ordered Hf0.75Zr0.25Se2 [#10] by DFT (PBEsol) -> heat of formation -1.19 eV per atom
CuGaMg [#107] by DFT (LDA) -> heat of formation -0.10 eV per atom
LiYTe2 [R3m] by HSE06+D3(BJ) -> heat of formation -1.16 eV per atom
ordered Ge0.4Si0.6 [#194] by AM05 -> heat of formation 0.29 eV per atom